First-principles data

(11-20) K4ZnP2 surface (R-3m, No. 166), 11.3 Å thin film / LAK / electron affinity 2.03 eV
hcp elemental cadmium (P63/mmc, No. 194), substitutional Al dopant (Al_Cd), 1 of 36 replaced / PET-MAD-S 1.6 (machine-learned potential) / substitution energy 0.57 eV
(0001) LiAg2 surface (P-3m1, No. 164), 20.5 Å thin film / rSCAN (remark: doubtful: it includes the strain energy of another functional's geometry) / surface energy 0.73 J/m2
MgIn3Pt4Zn4 (Pmm2, No. 25) / PBE / density of states within about 0.4 eV of the Fermi level 0.286 states/eV per atom
RhTaO4 (I41md, No. 109) / PBEsol (remark: doubtful) / mean electronic relative permittivity 9.363 / long-wavelength refractive index (mean over directions) 3.060
ZrNb2CN2 (I4/mmm, No. 139) / PBE / theoretical band gap 0.00 eV
IrSn (P-3m1, No. 164), neutral Sn-on-Ir antisite defect (Sn_Ir), 36-atom host supercell, Ir-rich regime / PET-OMAD-S (machine-learned potential) / defect formation energy 1.75 eV
(010) FeCoNi surface (Imm2, No. 44), 8.8 Å thin film / PET-OMat-S (machine-learned potential) / surface energy 2.48 J/m2
TaWTi2N4 (P3m1) / PBEsol / density of states within about 0.4 eV of the Fermi level 0.401 states/eV per atom
Ga2AlNP2, slab model of the (010) surface, approximately 7 Å thick, indexed in the ordered unit cell, with As on the outermost P sites / HSE06@PBE / theoretical band gap 2.50 eV
ordered Mg0.5Zn0.5Cl2, Cu on the Zn site (Cu_Zn) in a sheet, with 16.7% copper / HSE06+D3(BJ) / ionization energy 8.63 eV
(11-20) SrLi4CTe surface (R3m, No. 160), 8.5 Å thin film / PBE (remark: doubtful: the cells may differ in a second way, such as a distortion that only some of them made, so their differences needn't come from the stated change) / theoretical band gap 0.00 eV
PtGa, slab model of the (110) surface, roughly 10 Å in thickness, outermost Ga sites occupied by Al / PBE / work function 4.61 eV
ordered In0.2Al0.8P0.6As0.4 (Imm2, No. 44) / PBEsol / lattice constant a 3.979 Å / lattice constant b 3.989 Å / lattice constant c 28.14 Å / density 3.461 g/cm³ / mean distance to the nearest neighbour 2.414 Å / shortest distance between two atoms 2.381 Å
ordered W0.5Mo0.5Si2 (Pmmn, No. 59) / PET-OMat-S (machine-learned potential) (remark: without LO-TO splitting) / top optical phonon 445 cm-1
HfNF (Pmn21) / optB88-vdW (remark: doubtful) / lowest optical phonon at the zone centre (negative if imaginary) -69.54 cm⁻¹
Cs2AgYCl6 (Fm-3m, No. 225), Ce on the Y site (Ce_Y), 1 of 4 replaced / PBEsol (remark: doubtful) / substitution energy 0.77 eV
ordered Sn0.375Ge0.625 (P3m1, No. 156), Tl on the Sn site (Tl_Sn) (site 1 of 3), 1 of 12 replaced / PET-OMAD-S+D3(BJ) (machine-learned potential) / substitution energy 0.93 eV
InBP2 (R3m, No. 160) / PBE / energy of formation 0.15 eV/atom
Fe3Pt, slab model of the (111) surface, roughly 9 Å in thickness, outermost Fe sites occupied by Mn / PW91 / net moment 2.51 μB/atom
As (Cmce), sheet, 2 layers / LDA / work function 4.32 eV; vs lab value: As (R-3m): work function = 3.75 eV (polycrystal, not well substantiated, photoelectric)
half-Heusler ScPdSb (F-43m), (110) surface, 6.7 Å film / BLYP (remark: doubtful: it includes the strain energy of another functional's geometry) / surface energy 0.84 J/m2
Sb2Se3 (Pnma), sheet, 1 layer / PBE+D3(BJ) / mean distance to the nearest neighbour 2.716 Å / height between the outermost atoms 6.252 Å / lattice constant a 3.991 Å / lattice constant b 9.715 Å
V2CO2 (I-4m2, No. 119), two-dimensional crystal, thickness of 2 layers / PBE+D3(BJ) / density of states within about 0.2 eV of the Fermi level 0.765 states/eV per atom / spin polarisation near the Fermi level 47.14 % / largest spin moment on one atom 0.429 μB